formula & space group & theory & volume-normalized absorption cross section of a small nanosphere in water (400–700 nm) [μm²/μm³] & volume-normalized absorption cross section of a small nanosphere in water (700–1350 nm) [μm²/μm³] \\
\hline
Sc$_{3}$AuZn$_{2}$ & P$\bar{3}$m1 & r2SCAN & 20 & 8.9 \\
Sn$_{5}$PSe$_{4}$ & I4/mmm & r2SCAN+rVV10 & 8.6 & 2.9 \\
ZrPdPtIn & F$\bar{4}$3m & r2SCAN & 16 & 8.6 \\
Mg$_{3}$TiIr$_{2}$ & Fd$\bar{3}$m & r2SCAN & 9.2 & 4.8 \\
Zr$_{6}$AgAs$_{2}$ & P$\bar{6}$2m & r2SCAN & 15 & 4.3 \\
MgIn$_{2}$ & C2/m & r2SCAN & 3.7 & 1.0 \\
Ba$_{2}$MgAu$_{7}$ & P$\bar{4}$m2 & r2SCAN & 30 & 5.9 \\
Tc$_{5}$Si$_{3}$ & I4/mcm & r2SCAN & 12 & 4.4 \\
Ca$_{6}$Mg$_{5}$Sn & Cmmm & r2SCAN & 29 & 7.4 \\
Y$_{2}$MnAl$_{3}$ & R$\bar{3}$m & r2SCAN & 18 & 5.6 \\
Ag$_{3}$Zn$_{7}$ & C2/m & r2SCAN & 9.7 & 2.3 \\
SrHfTaIr$_{2}$ & I$\bar{4}$m2 & r2SCAN & 15 & 7.9 \\
MgZr$_{3}$ & Pmmn & r2SCAN & 14 & 4.4 \\
Sc3InAl2 & P4/mmm & r2SCAN & 16 & 6.6 \\
CaY$_{2}$Se$_{3}$ & P$\bar{3}$m1 & r2SCAN & 33 & 13 \\
MoFeRh$_{2}$ & I4/mmm & r2SCAN & 6.9 & 3.0 \\